DFT results

crystal	symmetry	functional	remark	result	measured
pyrite-type manganese disulphide	-	r2SCAN+rVV10	-	energy of formation -0.74 eV/atom	formation enthalpy -223.8 kJ/mol (hauerite, 298 K)
YMo4N5	Pbcm	r2SCAN meta-GGA	-	volume 12.4 Å³/atom	-
YV2O5	P21/c, monoclinic	r2SCAN+U	-	volume 11.4 Å³/atom	-
YBiO	P2/m, monoclinic	r2SCAN+rVV10	-	volume 22.1 Å³/atom	-
TiMn3RuP4	P21/m, monoclinic	r2SCAN+rVV10	-	largest atomic moment 3.51 μB; magnetisation 0.32 T; size of the spin polarisation at Fermi level 39 %; lead of parallel spins over the best other order -76.7 meV per magnetic atom	-
K2HfO3	Pnma, orthorhombic	r2SCAN meta-GGA	-	volume 17.6 Å³/atom	-
SmMnAlGe	Cmcm, orthorhombic	r2SCAN meta-GGA	4f moments left out	largest atomic moment 3.73 μB; magnetisation 0.00 T; size of the spin polarisation at Fermi level 0.00 %; lead of parallel spins over the best other order -84 meV per magnetic atom	-
CuGe3	Cmcm, orthorhombic	r2SCAN meta-GGA	-	volume 19.0 Å³/atom	-
L10 NiPt	-	OFR2	-	density 16.32 g/cm³; states at Fermi level 1.17 per eV per atom	-
AgAu2BiO	Imma	r2SCAN+rVV10	-	volume 21.1 Å³/atom	-
Mn6MoO12	R-3, rhombohedral	r2SCAN meta-GGA	-	net moment 0.00 μB/atom	-
SrFeSi2O6	P21/c	r2SCAN+U	-	net moment 0.00 μB/atom	-